{"formula": "Nb4Hf2C3", "sg": "C2/m", "xc": "r²SCAN", "bulk modulus [GPa]": 202}
{"formula": "NbMn2Ge", "sg": "Ama2", "xc": "r²SCAN", "remark": "doubtful: a missing or small moment may come from starting with too little spin, or none", "bulk modulus [GPa]": 226}
{"formula": "YGaGe", "sg": "P3m1", "xc": "PBEsol", "bulk modulus [GPa]": 77}
{"formula": "Fe5Ir", "sg": "P4/mmm", "xc": "PET-OMat-S (machine-learned potential)", "bulk modulus [GPa]": 150}
{"formula": "Al4SrBaS8", "sg": "C222", "xc": "PET-MAD-S 1.6 (machine-learned potential)", "bulk modulus [GPa]": 38}
{"formula": "TlLaSSe", "sg": "R3m", "xc": "PBEsol", "bulk modulus [GPa]": 41}
{"formula": "Al2Zn2Mg", "sg": "I4/mmm", "xc": "PBEsol", "bulk modulus [GPa]": 71}
{"formula": "Al3Ag8", "sg": "C2/m", "xc": "EAM (force field)", "bulk modulus [GPa]": 99}
{"formula": "Sn2Ag2La", "sg": "P4/nmm", "xc": "PET-OMAD-S (machine-learned potential)", "bulk modulus [GPa]": 74}
{"formula": "Ga2AlLi3O6", "sg": "C2/m", "xc": "SevenNet-0 (machine-learned potential)", "bulk modulus [GPa]": 125}
{"formula": "Fe2CoPt2Ni", "sg": "P4mm", "xc": "EAM (force field)", "bulk modulus [GPa]": 187}
{"formula": "AuMn2Zr3", "sg": "P4/mmm", "xc": "r²SCAN", "bulk modulus [GPa]": 149}